First-principles data

Formula; Space group; Case; Functional; Remark; Result
free-standing (111) slab of monoclinic (P21/c) ZrO2 with 6 cation layers; -; bare, 1 Ti replacing Zr per 49 Å² cell, dopants in the second cation layer of the film; r²SCAN+rVV10; not checked against measurements; "dopant-induced mean bond-vector change of cation layer 1 (layers counted from the face near the dopants) 0.07 Å; dopant-induced mean bond-vector change of cation layer 2 (layers counted from the face near the dopants) 0.10 Å; dopant-induced mean bond-vector change of cation layer 3 (layers counted from the face near the dopants) 0.04 Å; dopant-induced mean bond-vector change of cation layer 4 (layers counted from the face near the dopants) 0.02 Å; dopant-induced mean bond-vector change of cation layer 5 (layers counted from the face near the dopants) 0.01 Å; dopant-induced mean bond-vector change of cation layer 6 (layers counted from the face near the dopants) 0.00 Å"
HfO2; Pca21; C on O's site, on the O site with 3 Hf neighbours at a mean 2.10 Å, net spin 1 μB at charge +1 and 0 μB at charge 0, in a metastable form at charge +1; hybrid DFT (HSE06); such barriers missed their lab check, and real ones can be far lower; "classical electron capture barrier at charge +1 from the configuration coordinate diagram 1.10 eV; Marcus barrier for electron capture in charge state +1 0.79 eV; Marcus hole-capture barrier, q = 0 0.79 eV"
reaction of HF with Zr(OH)3–OZr(OH)3 (model compound for ZrO2) that cleaves the Zr–O linkage in aqueous solution; -; no additional explicit H2O molecules, 1 mol/L etchant, path in which the incoming group first binds to the metal; LC-ωPBE-D3(BJ)/SMD//B3LYP-D4; "this method missed its lab check; includes the metal's uptake of water; the metal may hold too few waters; forms with a further bridge, which can be much lower, were left out"; ΔG(separated reactants → product complex) at 25 °C -24.1 kJ/mol
amorphous In-Zn mixed oxide with a molar In-to-Zn ratio of 1:1; -; "O atom (bonded to 3 In and 1 Zn; 3.80 Å from the defect) at interstitial H (charge -1; as H on metal; nearest metals In at 1.9 Å, Zn at 2.0 Å, In at 2.2 Å, In at 3.0 Å and In at 3.4 Å)"; DFT (r2SCAN); "not checked against measurements; a learned potential made the glass; usually not the lowest form at this charge; includes a lasting rearrangement of the glass; without the cell's charged background, about 0.2 eV higher per unit of positive charge; with the core hole its sign may differ"; "O 1s binding energy shift without final-state effects, relative to the O average in the defect-free film 0.01 eV; initial-state chemical shift of the O 1s XPS binding energy from the same atom's defect-free value -0.17 eV"
a shorted capacitor of wurtzite ZnO (0001) between W-ended WN(0001) electrodes; -; 8 cation planes thick, NiAs-type WN strained to fit the film, single domain; r²SCAN+rVV10; "this method missed its lab check; an interface reacted; carriers spilled into the film in r2SCAN+rVV10, so barriers and fields reflect a pinned band edge, not the interface; includes any change in the interface's bonding"; "switching-induced shift of the electron injection barrier (P away from minus toward the electrode) 1.56 eV; effective screening length λ 0.089 Å"
monoclinic ZrO2; -; complex formed by N incorporated on the O sublattice and Ta incorporated on the Zr sublattice, charge -1, spin 1/2, on the O site with 4 Zr at a mean 2.21 Å, about C1 symmetry, nucleus: Zr with 7 O at 2.05 to 2.29 Å, 3.48 Å from the atom with the most spin; r²SCAN on HSE06 geometries; "hardly checked against measurements for such a metal; the isotropic part is numerically unsure by about 3 MHz; the isotropic part lacks core polarization; in a test radical the isotropic part was over 25% off the all-electron value"; a_iso(⁹¹Zr) -7.36 MHz
monoclinic (P21/c) HfO2 with Ca on 3.12% of the cation sites, compensating vacancies on 1.56% of the O sites and uncompensated vacancies on 1.56% of the O sites; -; stress-free, one quasi-random Hf31CaO62 cell; hybrid DFT (HSE06); not checked against measurements; "minimum pseudocubic lattice parameter 5.135 Å; intermediate pseudo-cubic cell parameter 5.176 Å; longest pseudocubic lattice constant 5.307 Å"
H3PO4-assisted hydrolysis of the Ge–Ge bond in the germanium cluster model Ge(GeH3)3-GeH3 in aqueous solution; -; direct mechanism with no adduct intermediate, 3 additional explicit waters, etchant concentration 1 mol/L; ωB97M-V/C-PCM//B3LYP-D4; "this method missed its lab check; the change with temperature is unreliable; ωB97M-V's barriers for Ge and SiGe are far above those from measured etch rates"; "lg(k/s⁻¹) per bond from Eyring theory at 80 °C and c(etchant) = 1 mol/L -17.7; lg(k/s⁻¹) per bond from Eyring theory at 160 °C and c(etchant) = 1 mol/L -13.8"
Ca,Mo co-doped antipolar orthorhombic Pbca HfO2 with 3.12% Ca and 3.12% Mo on the cation sites; -; zero external stress, random alloy modelled by one Hf30CaMoO64 SQS; HSE06 on r²SCAN+rVV10 geometries; not checked against measurements; total energy relative to the ferroelectric orthorhombic phase (Pca21) -12.4 meV per formula unit
Co; Fm-3m; Mn-O pair (Mn on Co's site and interstitial O), 108-site supercell, 1.84 Å apart, sharing 3 host neighbours, O beside 3 Co; DFT (r2SCAN); -; "local magnetic moment on Mn 3.26 Bohr magnetons; local magnetic moment on O 0.08 Bohr magnetons"
TaI5* → TaI4* + I* on Al3Ta(110), Al-terminated, 7.2 CH3 nm⁻² precoverage; -; surface cell area 1.4 nm²; harmonic transition-state theory on optB88-vdW//rev-vdW-DF2; "the same calculation in rev-vdW-DF2 missed its lab check on clean surfaces' barriers; the layer has a lower arrangement that the search missed; the layer rearranges into a higher form than its reference, and a lower one may exist; any barrier to entering the layer is left out; only an estimate, as no saddle converged; may be too fast, as any rise to the separated fragments isn't counted"; common logarithm of the reaction probability per surface collision from the gas phase at 300 °C, layer blocking not included -1.1
Ag at the Σ = 9 (114)[1-10] symmetric tilt grain boundary in fcc Cu; -; substitutional at Cu site, 3.69 solute atoms/nm²; DFT (r2SCAN); a lower structure may exist; "nearest-neighbor Ag-Ag distance (shortest) 2.53 Å; nearest-neighbour Ag–Cu spacing (minimum) 2.66 Å; silver solute charge by Bader partitioning -0.05 e; expansion normal to the boundary relative to the clean boundary 0.18 Å"
In-Ga-Zn oxide (amorphous, 1:3:2 metal atomic ratio); -; "Zn atom (with a share of the trapped electrons; neighbours O at 1.94, 1.98 and 2.09 Å; nearest metal In at 2.59 Å; 1.91 Å from the defect) at an O vacancy (charge 0; the missing O was bonded to 2 In, 1 Ga and 1 Zn; nearest metals In at 1.8 Å, Zn at 1.9 Å, In at 2.3 Å, Zn at 3.2 Å and Ga at 3.2 Å)"; HSE06 on r²SCAN geometries; "such values missed their lab check; a learned potential made the glass; includes a lasting rearrangement of the glass"; "⁶⁷Zn quadrupole coupling constant (C_Q) 19.1 MHz; quadrupole asymmetry parameter η 0.31"
In-Ga-Zn oxide (amorphous, 3:1:1 metal atomic ratio); -; "O atom (bonded to 4 In; 3.75 Å from the defect) at interstitial H (charge -1; as a hydroxyl; nearest metals Ga at 2.5 Å, In at 2.6 Å, In at 2.6 Å, Ga at 2.6 Å and In at 3.1 Å)"; DFT (r2SCAN); "such values missed their lab check; a learned potential made the glass; metals trap two of the electrons, and in HSE06 such forms are almost never as stable as charge +1"; "C_Q (e²qQ/h) of ¹⁷O 3.36 MHz; quadrupole asymmetry parameter η 0.45"
(CH3)2NNH2* → N(CH3)2* + NH2* on (CH3)3CN/Mo(110) ((CH3)3CN precoverage = 2.9 nm⁻²); -; surface cell area 1.75 nm²; harmonic transition-state theory on optB88-vdW//rev-vdW-DF2; "the same calculation in rev-vdW-DF2 missed its lab check on clean surfaces' barriers; any barrier to entering the layer is left out; may be too fast, as any rise to the separated fragments isn't counted"; common logarithm of the reaction probability per surface collision from the gas phase at 300 °C, layer blocking not included -2.7
clean TiN(100) surface; -; "Br atom (in Br3Si; bonded to Si) of reacted SiBr4 (split into Br3Si (on Ti) and Br (on Ti)), adsorbed at a surface density of 0.86 × 10¹⁴ per cm²"; r²SCAN on r²SCAN+rVV10 geometries; "other products may be lower; a charge-transfer final state, so the main line may lie higher"; "Bader charge on Br in the core-hole state, including the charge of the hole -0.03 e; gain in QTAIM electron population of the adsorbate due to the core hole (exaggerates the charge transfer) 0.60"
amorphous In-Zn mixed oxide with a molar In-to-Zn ratio of 2:1; -; "O atom (bonded to 2 In and 1 Zn; 3.71 Å from the defect) at an O vacancy (charge 0; the missing O was bonded to 1 In and 3 Zn; nearest metals Zn at 1.9 Å, In at 2.2 Å, Zn at 2.3 Å, Zn at 2.3 Å and In at 3.3 Å)"; LAK on r²SCAN geometries; "such values missed their lab check; a learned potential made the glass; includes a lasting rearrangement of the glass"; C_Q (e²qQ/h) of ¹⁷O 4.07 MHz
O vacancy complexed with added chlorine near the interface of a Si4O5N2 film with its Si(001) substrate; -; distance from interface 1 into the amorphous Si4O5N2: 0.3 Å; HISS; "one site in one model; not checked against measurements"; BE relative to gas-phase atomic Cl (E_F − E_V = 0 in Si, positive = favorable binding) 2.68 eV
(2×1) Si(001) with H termination everywhere else; -; band of the rock of SiH3 bonded to Ge (2 modes per cell) at the reacting site after the step SiH4(g) → SiH3* + H* (at the two atoms of one dimer (bare Si and bare Ge)), cell area 2.4 nm²; r²SCAN+rVV10; "not checked against measurements; the product may have lower forms"; per-cell infrared absorption intensity for light polarized normal to the surface 1.1 km/mol
amorphous In-Ga mixed oxide with a molar In-to-Ga ratio of 1:5; -; "O atom (bonded to 3 Ga; 2.91 Å from the defect) at an O vacancy holding one H (charge -1; as H on metal; the missing O was bonded to 1 In and 2 Ga; nearest metals Ga at 1.3 Å, Ga at 1.8 Å, In at 2.4 Å, Ga at 3.1 Å and Ga at 3.6 Å)"; HSE06 on r²SCAN geometries; "such values missed their lab check; a learned potential made the glass; the structure isn't a minimum in HSE06; it may ionize in a larger cell; metals trap two of the electrons, and in HSE06 such forms are almost never as stable as charge +1"; C_Q (e²qQ/h) of ¹⁷O 5.85 MHz
the transition state in the aqueous cleavage of the Hf-N bond of HfF3-NHHf(OH)3 (a cluster model of the oxidised surface of a nitride of Hf) by OH⁻; -; "3 further explicit waters, etchant at 1 mol/L, hydrolysis; at this point: Hf-N breaks"; B3LYP-D4/C-PCM; -; "interatomic distance r(Hf-N) for the bond to the departing group 3.248 Å; magnitude of the imaginary frequency ν‡ 119 cm^-1"
CdTe (F-43m) with P on 6.25% of the Te sites (9.0×10²⁰ cm⁻³); -; periodic array of neutral dopants, at the undoped r2SCAN+rVV10 lattice, no spin-orbit coupling; DFT (r2SCAN); the same calculation in HSE06 missed its lab check; "Moss–Burstein shift from rigid-band doping of the pure host to the same hole concentration 0.386 eV; optical effective mass of the undoped host at the same hole concentration in the rigid-band approximation 0.637 m0; unscreened intraband plasma energy ħω_p of the dopant-free host with the Fermi level rigidly shifted to the same hole density 1.40 eV"
4H-SiC; P63mc, #186; Al incorporated on the Si sublattice, 4H polytype, charge -1, C3v symmetry, atom: the defect's Al, with 4 C as neighbours; PBEsol at r²SCAN's lattice; -; ω_E (stiffest axis, all other atoms clamped) 443 cm^-1
hydrolysis of Ge(SiH3)3–SiH3 (a cluster mimicking SiGe) at the Ge–Si bond promoted by NH3(aq); -; direct mechanism with no adduct intermediate, 3 additional explicit waters, etchant concentration 1 mol/L; ωB97M-V/C-PCM//B3LYP-D4; this method missed its lab check; "relative Gibbs energy of the pre-reactive complex (25 °C, separated reactants as zero) 40.7 kJ/mol; G_rel of the first TS (Ge-O forming, Ge-Si breaking) at 25 °C, referenced to the free reactants 189.5 kJ/mol; Gibbs free energy change from the separated reactants to the bond-cleaved intermediate bearing a new group on the central atom at 25 °C 165.7 kJ/mol; ΔG‡(TS2, H transfer) measured from the separated reactants at 25 °C 176.1 kJ/mol; ΔG(separated reactants → product complex) at 25 °C 57.8 kJ/mol"
aqueous HF/H3O⁺ cleavage of the Ge–Ge bond in Ge(OH)3–GeH3, a cluster model for germanium; -; reactants plus 3 explicit H2O, preformed etchant complex conc. 1 M, associative mechanism; ωB97M-V/SMD//B3LYP-D4; "this method missed its lab check; in ωB97M-V/SMD it lies below a neighboring minimum, so is no barrier from that side"; Gibbs free energy of TS3 (H transfer) relative to the separated reactants at 25 °C 168.2 kJ/mol
gas-phase oxidative addition of CH3CH2I to IrCl(CO)3 to form Ir(C2H5)ClI(CO)3; -; -; ωB97X-D3(BJ); -; charge on the iridium centre in the product by Hirshfeld partitioning 0.17 e
elementary step Hf(NH2)F* → Hf(NH2)* + F* at the Hf/N-terminated (100) surface of HfN; -; -; harmonic transition-state theory on r²SCAN+rVV10//rev-vdW-DF2; the same calculation in rev-vdW-DF2 missed its lab check on barriers; "log10 of the forward rate constant in s⁻¹ at 200 °C -5.4; log10 of the forward rate constant in s⁻¹ at 300 °C -2.2; log10 of the forward rate constant in s⁻¹ at 400 °C 0.0; log10(k_rev/s⁻¹) at 300 °C, per site at unit coverages 5.2"
Zn impurity at the bcc W Σ9 (114)[1-10] symmetric tilt GB; -; substitutional at W site, 2.35 solute atoms/nm²; PBEsol with spin–orbit coupling + Landauer transport; "the same calculation in r2SCAN missed its lab check on pure metals' clean boundaries; may not be converged"; "segregation-induced change in GB specific resistance -0.11 fΩ m²; ASR (area-specific resistance) 1.48 fΩ m²; average electron reflection coefficient 54.5 %; Landauer conductance divided by cross-sectional area 0.3673 ×10¹⁵ S/m²"
V-doped ZnO (P63mc, 6.25% of Zn sites substituted, 2.6×10²¹ cm⁻³); -; periodically repeated neutral dopants, lattice constants fixed at the undoped r2SCAN values, no SOC; HSE06 on r²SCAN geometries; this method missed its lab check; "c-axis optical effective mass of the undoped host at the same electron density in the rigid-band approximation 0.538 m0; optical mass tensor component normal to c for undoped host bands rigidly filled to the same electron density 0.557 m0"
the gas-phase protolysis TiF4 + HBr → TiBrF3 + HF; -; -; transition-state theory with Eckart tunneling on ωB97M-V//ωB97X-D3(BJ); this method missed its lab check on rates; "decadic logarithm of the fraction of reactive collisions in the infinite-pressure limit at 100 °C -11.1; decadic logarithm of the fraction of reactive collisions in the infinite-pressure limit at 200 °C -9.4; decadic logarithm of the fraction of reactive collisions in the infinite-pressure limit at 300 °C -8.4; decadic logarithm of the fraction of reactive collisions in the infinite-pressure limit at 400 °C -7.6"
AlF3 in amorphous form; -; ligand transfer F* + TiCl4 → Cl* + TiFCl3, which hands Cl to a top Al atom (originally bonded to 5 F), 1.39 nm² surface cell; rev-vdW-DF2//r²SCAN+rVV10; "not checked against measurements; one site of one small amorphous model"; "pre-reaction adsorption energy, negative for a bound state -0.65 eV; energy of reaction between the separated reactants and the separated products 0.12 eV; reaction energy with products still adsorbed, relative to the separated reactants -0.63 eV; energy change on desorption of the gaseous product 0.75 eV"
reaction Sc(Me-amd)Cp2* → Sc(CH3NC(CH3)NCH2)Cp2* + H* on Al/Sc-terminated Al3Sc(111) precovered with 6.9 CH3 per nm²; -; 2.03 nm² cell, Me-amd: N,N'-dimethylacetamidinate; rev-vdW-DF2; this method missed its lab check on clean surfaces' barriers; "transition-state energy relative to the adsorbed reactant 1.76 eV; transition-state energy relative to the gas-phase reactant 1.08 eV"